According to PBEsol (partly with r2SCAN force constants) + T-matrix and Boltzmann transport, Er on Si's site in diamond cubic Si in Fd-3m (charge -1, Er relaxed off the site, no free-carrier scattering) (remark: the same calculation in r2SCAN missed its lab check on dopants that give free carriers; from a small supercell, whose images affect the defect strongly; rough, as it relaxed to another structure than r2SCAN's; that move may be an artifact of one k-point; rough, as its distortion may be an artifact of one k-point) has a lattice thermal conductivity at 300 K (1e17 defects/cm³) of 129 W/(m K), a lattice thermal conductivity at 300 K (1e18 defects/cm³) of 118 W/(m K), a lattice thermal conductivity at 300 K (1e19 defects/cm³) of 78.6 W/(m K) and a lattice thermal conductivity at 300 K (1e20 defects/cm³) of 30.6 W/(m K).
At the HSE06 (partly with r2SCAN force constants) + T-matrix and Boltzmann transport level, tungsten at the aluminum position in corundum (Al2O3) (neutral, 3 unpaired electrons, 1e20 defects/cm³, averaged over directions) (remark: the same calculation in r2SCAN missed its lab check; leaves out scattering by the defect's spin or reorientation; may not be converged in the phonon mesh) shows a lattice thermal conductivity at 300 K (with only the defect's mass change) of 26.6 W/(m K) and a lattice thermal conductivity at 300 K (with only the defect's force-constant change) of 33.5 W/(m K).
According to r2SCAN + T-matrix and Boltzmann transport, C on O's site in monoclinic HfO2 in P21/c (threefold O site, charge +4, C relaxed off the site, like an interstitial beside a vacancy, no free-carrier scattering, averaged over directions) (remark: this method missed its lab check on dopants that give free carriers; the defect's scattering is probably a little low; the host's anharmonic force constants fit less well than usual) has a lattice thermal conductivity at 300 K (1e17 defects/cm³) of 13.0 W/(m K), a lattice thermal conductivity at 300 K (1e18 defects/cm³) of 13.0 W/(m K), a lattice thermal conductivity at 300 K (1e19 defects/cm³) of 12.3 W/(m K), a lattice thermal conductivity at 300 K (1e20 defects/cm³) of 9.02 W/(m K) and a lattice thermal conductivity at 300 K (1e21 defects/cm³) of 4.15 W/(m K).
At the PBEsol (partly with r2SCAN force constants) + T-matrix and Boltzmann transport level, tantalum at the zinc position in B4 ZnO (charge +3, no free-carrier scattering, 1e20 defects/cm³, averaged over directions) (remark: the same calculation in r2SCAN missed its lab check on dopants that give free carriers; the defect's scattering is probably a little low) shows a lattice thermal conductivity at 300 K (free paths limited by boundaries to 20 nm) of 6.99 W/(m K), a lattice thermal conductivity at 300 K (free paths limited by boundaries to 100 nm) of 10.7 W/(m K) and a lattice thermal conductivity at 300 K (free paths limited by boundaries to 1000 nm) of 14.8 W/(m K).